First-principles data

When the gas-phase reaction Ti(C5Me5)I3 → Ti(C5Me5)I2 + I is calculated with ωB97M(2)//PBE0-D3(BJ) (remark: the functionals disagree widely), the bond dissociation enthalpy, ΔH_298 is 252.9 kJ mol⁻¹.
When Si-site Sb at the (111) ISF in Si (space group Fd$\bar{3}$m) (charge 0, carrier retained (heavily doped case), bulk site taken as zero) is calculated with PBEsol on rescaled r2SCAN geometries (VASP) (remark: not checked against measurements; may be wrong, to judge by measurements), the segregation energy in a hexagonally stacked layer 0.4 Å from the fault centre is -0.061 eV and the segregation energy in a hexagonally stacked layer 2.8 Å from the fault centre is -0.033 eV.
We ran LDA on PBEsol geometries on a random distribution of interstitial oxygen in Ta (space group Im$\bar{3}$m) (6.0 defects per 100 lattice sites) and found that its density of states at the Fermi level is 1.0 states/(eV atom).
When the oxidation of the Ge–Si bond in the SiGe cluster model Ge(OH)$_3$-SiH$_3$ by HO$_2$⁻ in water (multistep oxidation in 1 M etchant with 3 extra explicit solvent waters) is calculated with ωB97M-V/SMD//B3LYP-D4 (remark: this method missed its lab check; the change with temperature is unreliable; ωB97M-V's barriers for Ge and SiGe are far above those from measured etch rates), the ΔG‡(80 °C, largest rise from reactants or any earlier minimum) is 78.9 kJ mol⁻¹ and the per-bond log10 TST rate (rate in s⁻¹) for 1 M etchant at T = 80 °C is 1.2.
We ran RPBE ΔSCF on r2SCAN+rVV10 geometries on a surface Rh atom (bonded to 9 Rh, and to N of the adsorbate; 0.1 Å above the adsorbate-free surface's top heavy atom) beside intact adsorbed MeNH2 on adsorbate-free Rh(111) (surface coverage 1.01 nm⁻²) (remark: its lab check passed, but had no case like this) and found that its Rh 3d5/2 XPS peak position on a Fermi-referenced binding-energy scale calibrated with one measured line is 307.16 eV and its Rh 3d5/2 core-level shift with respect to the substrate line is -0.06 eV.
We ran PBE0-D3(BJ)/SMD//B3LYP-D4 on aqueous Hf-O scission with HF$_2$⁻ as the etching species (Hf(OH)$_3$-OHf(OH)$_3$ cluster for HfO$_2$) (no further explicit waters, etchant at 1 mol/L, a path on which the metal first binds the new group) (remark: this method missed its lab check; a structure keeps a stray imaginary mode; includes the metal's uptake of water; the metal may hold too few waters; with so few waters the separated reactants lie too high, so the etchant seems too reactive; forms with a further bridge, which can be much lower, were left out) and found that its ΔG of INT3 vs. separated reactants (bond intact, new ligand other than H2O on the metal, 25 °C) is -96.2 kJ mol⁻¹.
When P substituting for Si at the (114)[1-10] symmetric tilt grain boundary in C11b WSi2 (one solute atom per 0.82 nm²) is calculated with RPBE (remark: not checked against measurements), the solute segregation energy to the energetically preferred site from a substitutional site in bulk WSi$_2$ (negative if bound) is -0.58 eV.
We ran PBEsol on HSE06 geometries on the vacancy–Si complex ($\mathrm{V_{Ga}}$–$\mathrm{Si_{Ga}}$) in wurtzite GaN (charge -1, spin 1/2, about C1 symmetry, nucleus: N with 4 Ga at 1.94 to 1.96 Å, 2.97 Å from the atom with the most spin) and found that its a$_{iso}$(¹⁴N) is 3.15 MHz, its ¹⁴N anisotropic hyperfine constant b (A∥ = a + 2b) is 1.99 MHz, its ¹⁴N nuclear quadrupole coupling constant is -0.11 MHz and its net unpaired spin inside the atomic Voronoi polyhedron is 0.037 electrons.
We ran r2SCAN+rVV10 on SiH$_4$ on fluorinated bixbyite Y$_2$O$_3$(111) (9.3 F/nm²) (non-dissociative adsorption, θ = 0.52 nm⁻²) (remark: not checked against measurements; one of several forms of this termination) and found that its adsorption energy, defined as E(adsorbate/surface) − E(surface) − E(free adsorbate) is -0.39 eV.
We ran r2SCAN+rVV10 on a free-standing (010) film of 5 cation layers cut from antipolar orthorhombic (Pbca) Hf0.5Zr0.5O2 (indexed on a 10.0 × 5.2 × 5.1 Å cell, Hf and Zr in alternate planes, bare) (remark: not checked against measurements) and found that its in-plane surface stress τ in the direction of the 5.06 Å cell vector (positive in tension) is -1.04 N/m, its in-plane surface stress normal to the 5.06 Å lattice vector (positive = tensile) is -3.03 N/m and its absolute value of the shear surface stress τ$_{xy}$ with x parallel to the 5.06 Å lattice vector is 0.00 N/m.
When an O atom (bonded to 2 In, 1 Ga and 1 Zn; 2.96 Å from the defect) at interstitial H (charge -1; as H on metal; nearest metals Zn at 1.7 Å, Zn at 1.8 Å, Zn at 2.7 Å, Zn at 3.1 Å and Zn at 3.2 Å) in amorphous In-Ga-Zn oxide (In:Ga:Zn = 5:1:6) is calculated with LAK on r2SCAN geometries (remark: such values missed their lab check; a learned potential made the glass; usually not the lowest form at this charge), the nuclear quadrupole coupling constant C_Q of ¹⁷O is -2.47 MHz.
When an O atom (neighbours Zn at 1.87 Å (which has 4 O), Ga at 1.97 Å (5 O), In at 2.13 Å (6 O), In at 2.34 Å (7 O)) in amorphous multicomponent oxide with In, Ga and Zn cations in a mole ratio of 3:1:2 (defect-free, melt-quenched sample 6) is calculated with r²SCAN (remark: not checked against measurements; a learned potential made the glass), the initial-state O 1s core-level binding energy shift relative to the O average in the defect-free film is 0.13 eV.
When the splitting of a free C$_2$F$_5$I molecule into neutral CF$_2$ICF$_2$ and F fragments (parent molecule: pentafluoroiodoethane) is calculated with CCSD(T)//ωB97X-D3(BJ) (remark: not checked against measurements), the energy required to break the bond at T = 0 K is 5.25 eV.
When gaseous AlH(vinyl) (name: hydrido(vinyl)aluminium) is calculated with ωB97M-V//ωB97X-D3(BJ), the Al 3p contribution to the orbital from which the electron is removed in vertical ionisation is 48 %, the Al 3s contribution to the orbital from which the electron is removed in vertical ionisation is 26 %, the H 1s contribution to the orbital from which the electron is removed in vertical ionisation is 10 %, the C 2p contribution to the orbital from which the electron is removed in vertical ionisation is 7 %, the residual weight of the vertically ionized orbital after projecting out the occupied free-atom shells is 6 % and the rms radius of the hole orbital for vertical ionization is 1.8 angstrom.
When Pd2Sn (space group Pnma) (r2SCAN structure, axes b < a < c) is calculated with LAK, the resistivity–mean free path product for transport along a, constant-λ approximation is 13.8 ×10⁻¹⁶ Ω m², the (ρ₀λ)_b, constant mean free path is 11.8 ×10⁻¹⁶ Ω m², the resistivity–mean free path product for transport along c, constant-λ approximation is 17.9 ×10⁻¹⁶ Ω m² and the ρ$_{0λ}$ from the directionally averaged conductivity in the constant-mean-free-path approximation is 14.1 ×10⁻¹⁶ Ω m².
When a surface O atom (bonded to Si, and to Sn of the adsorbate; 0.2 Å below the adsorbate-free surface's top heavy atom; one of 2 alike) beside the adsorbed product of the step O-H* + O-Sn(NMe2)3* → (O)2Sn(NMe2)2* + HNMe2 (earlier: Sn(NMe2)4 binds at O-H and loses NMe2 as HNMe2) on amorphous SiO$_2$ bearing 4.1 OH groups per square nanometer (surface coverage 0.69 nm⁻²) is calculated with r2SCAN+rVV10 (remark: one small patch, and a learned potential made the glass; the surface is metastable, as it has a lower form; the product may have lower forms), the O-Si bond distance is 1.61 angstrom and the substrate–adsorbate bond distance d(O–Sn) is 1.96 angstrom.
When a free-standing (011) film of 8 cation layers cut from polar orthorhombic (Pca21) HfO2 (polar axis c, 1×2 cell, with 3 × (OH⁻ added on the positive face and H⁺ added on the negative face) per 74 Å² cell) is calculated with r2SCAN+rVV10 (remark: not checked against measurements; it may have no barrier to the lower form; only metastable), the Δd_1,2/d$_{bulk}$ (cation layers counted from the positive-polarization face) is -14.4 %, the Δd_2,3/d$_{bulk}$ (cation layers counted from the positive-polarization face) is 6.9 %, the Δd_3,4/d$_{bulk}$ (cation layers counted from the positive-polarization face) is -2.4 %, the Δd_4,5/d$_{bulk}$ (cation layers counted from the positive-polarization face) is 0.9 %, the Δd_5,6/d$_{bulk}$ (cation layers counted from the positive-polarization face) is -0.3 % and the Δd_6,7/d$_{bulk}$ (cation layers counted from the positive-polarization face) is 2.3 %.
When a gain peak (mostly the O-H stretch of OH bonded to Ge; the lower in wavenumber of 2 such) in the infrared difference spectrum (after less before, reacting groups only, field normal to the surface, 20 cm-1 line width) of the step O-H* + HfCl4 → O-HfCl3* + HCl on OH/H-terminated Ge(100)-(2×1) (one of each per dimer, all OH on the same side of the dimer row) (1.3 nm² surface cell) is calculated with r2SCAN+rVV10 (remark: not checked against measurements; this method's intensities are noisy on Si and Ge, and weak ones by twofold or more; the product may have lower forms), the gain in integrated IR intensity per cell, taken as that of one line of matching height is 7.9 km/mol.
We ran r2SCAN ΔSCF on r2SCAN+rVV10 geometries on a Cl atom (bonded to Si, and to Ti of the surface; Cl-Si 2.17 Å, Cl-surface Ti 2.64 Å) of intact adsorbed Si2Cl6 on bare C54-TiSi2(001) (coverage 0.64 per nm²) (remark: not checked against measurements; the thin slab distorts; the surface is metastable, as it has a lower form; partly dissociated, with a bond stretched by over 18%; at best metastable, as a reacted form is lower; a bond of the surface opens) and found that its Cl 2p3/2 XPS chemical shift referenced to Cl bonded to Si in the free Si$_2$Cl$_6$ molecule after addition of the adsorbate-free surface's work function is -2.73 eV, its initial-state term of ΔE$_B$(Cl 2p3/2) relative to Cl attached to Si in Si$_2$Cl$_6$ gas, after adding the work function Φ of the adsorbate-free surface is -0.24 eV and its final-state term of ΔBE(Cl 2p3/2) vs. Cl bonded to Si in gas-phase Si$_2$Cl$_6$, after adding the work function Φ of the adsorbate-free surface is -2.49 eV.
When an O vacancy holding one H in amorphous In-Zn oxide (In:Zn = 5:1) (mean over sites, Fermi level at the conduction band minimum, against ½O2 and ½H2) is calculated with r²SCAN (remark: a learned potential made the glass; not checked against measurements; some of its traps are shallow in r2SCAN, and may ionise in a larger cell), the charged-state formation energy (q = -1) is 5.04 eV.
When the Al_Si substitution in the Ru(0001)/amorphous SiO$_2$/Ru(0001) sandwich containing 1.1 extra O per nm² (in the a-SiO$_2$ dielectric, 10.3 Å from the terminating plane of the electrode at interface 1, first shell of 4 O, density per area 10.5×10¹³ cm⁻²) is calculated with HSE06 (remark: one site in one model; includes a false magnetism of the electrode), the charge state at the electrode Fermi level is -1 e, the number of electrons donated to the metal gate by the defect, Bader partitioning is -0.55, the shortest bond distance from the Al atom, to a neighboring O is 1.7 angstrom and the net Bader charge of the Al atom is 2.58 e.
When ZrCl4 adsorbed on a full inhibitor layer of butanethiol (bound by BuSH → C4H9S* + ½ H2; 5.6 per nm²) on clean (100)-oriented TiN surface (1.78 nm² surface unit cell, gas-phase pressure of 10 Pa) is calculated with transition-state theory on r2SCAN+rVV10 (remark: not checked against measurements; the reference layer relaxed to a lower form; with estimated vibrations), the log10(equilibrium coverage) of the molecularly adsorbed species at 250 °C, as a fraction of sites and with reactions neglected is -10.0.
When an O atom (in C5H8InO3; bonded to C and In; one of 2 alike) of the adsorbed product of the step O-In(acac)2* + H2O → O-In(OH)(acac)* + Hacac (earlier: In(acac)3 binds at O-H and loses acac as Hacac) on amorphous InGaZnO$_4$ bearing 6.9 OH groups per square nanometer (surface coverage 0.86 nm⁻²) is calculated with r2SCAN+rVV10 (remark: one small patch, and a learned potential made the glass; the surface is metastable, as it has a lower form; the product may have lower forms), the O-C bond distance is 1.28 angstrom, the O-In bond distance is 2.14 angstrom and the height h above the top non-H atom of the adsorbate-free slab is 1.9 angstrom.
When MoCl5 adsorbed on a full inhibitor layer of (dimethylamino)trimethylsilane (bound by SiMe3(NMe2) → SiC5H14N* + ½ H2; 2.0 per nm²), less one molecule per cell, on clean molybdenum (110) surface (surface cell area 1.54 nm²) is calculated with transition-state theory on optB88-vdW//r2SCAN+rVV10 (remark: not checked against measurements; with estimated vibrations), the Arrhenius activation energy for molecular desorption (400 °C) is 6.60 eV, the log10 of the first-order rate constant for molecular desorption in s⁻¹ at 250 °C is -45.6, the log10 of the first-order rate constant for molecular desorption in s⁻¹ at 400 °C is -31.4 and the log10 of the first-order rate constant for molecular desorption in s⁻¹ at 550 °C is -22.4.
When Co on Cu's site in CuAl2 (space group I4/mcm) (rich limits set by the pure elements or spontaneous vacancies, ignoring other compounds) is calculated with RPBE on r2SCAN geometries (remark: not checked against measurements), the dissolution energy of Co from bulk Co (Cu-rich) is -0.67 eV and the dissolution energy of Co from bulk Co (Al-rich) is -1.12 eV.
When the reaction Al(Me-amd)(CH3)* → Al(CH3)* + Me-amd* on Ni(111) (Me-amd: N,N'-dimethylacetamidinate) is calculated with rev-vdW-DF2 (remark: this method puts whole depositions too far uphill), the reaction energy E$_{rxn}$, non-interacting separate adsorbates is 0.23 eV.
We ran ωB97M-V//ωB97X-D3(BJ) on gaseous RuF(CO)⁻ (anion of: carbonylfluororuthenium) and found that its ground-state multiplicity is 3.
We ran r²SCAN on an In atom (bonded to 5 O; 3.29 Å from the defect) at an O vacancy (charge +2; the missing O was bonded to 1 In, 1 Ga and 1 Zn; nearest metals In at 2.8 Å, Zn at 2.9 Å, Ga at 3.1 Å, In at 3.3 Å and Ga at 3.5 Å) in amorphous In-Ga-Zn oxide (In:Ga:Zn = 2:3:1) (remark: such values missed their lab check, which had only other elements; a learned potential made the glass; includes a lasting rearrangement of the glass; the sign means little, as η is near 1) and found that its C_Q (e²qQ/h) of ¹¹⁵In is -160 MHz and its electric-field-gradient (EFG) asymmetry η is 0.90.
When Ga at the Al position in sapphire (Al$_2$O$_3$) (charge -1, spin 1/2, about C3 symmetry, nucleus: Al with 6 O at 1.85 to 1.99 Å, 4.92 Å from the atom with the most spin, mean of 3 alike) is calculated with PBEsol on HSE06 geometries (remark: this charge is never the stable one), the quadrupole coupling constant C$_Q$(²⁷Al) is 2.14 MHz and the net unpaired spin inside the atomic Voronoi polyhedron is 0.001 electrons.
We ran rev-vdW-DF2 on AlH(CH$_3$)Br on Al-terminated Al$_3$Ti(110) and found that its internal C-H bond length of the adsorbate is 1.10 angstrom and its internal Al-H bond length of the adsorbate is 1.83 angstrom.
We ran r2SCAN+rVV10 on a reconstructed, F-bearing fluorinated wurtzite ZnO(10$\bar{1}$0) surface with 6.0 HF/nm² adsorbed (1.34 nm² supercell) (remark: a rebuilt layer, which a real surface needn't reach) and found that its mean Bader charge before modification of surface Zn bonded to 1 F of the added atoms is 1.38 e, its q_Zn from Bader analysis, averaged over surface Zn with 1 bonded added F, after modification is 1.43 e, its average bond length d$_{avg}$ of unbroken back bonds to F and O (pre-modification, surface Zn that bonds to 1 added F) is 2.019 angstrom and its modified-surface average length of uncleaved back bonds to fluorine and oxygen, for surface zinc bound to 1 of the introduced fluorine atoms is 2.056 angstrom.
We ran scalar-relativistic MP2 on the manganese–tin neutral-atom pair in isolation (lowest-energy electronic solution found, classical scattering integral over the repulsive part of the pair potential, energy as E$_{CM}$) (remark: not checked against measurements; less sure, as one determinant describes the pair poorly) and found that its diffusion cross section at 100 eV is 4.52 Å² and its diffusion cross section at 300 eV is 2.77 Å².